Computed values

Rb2CaMgSb2 in P-4m2
functional: r2SCAN
remark: doubtful
hole mass (harmonic mean over directions): 0.893 m_e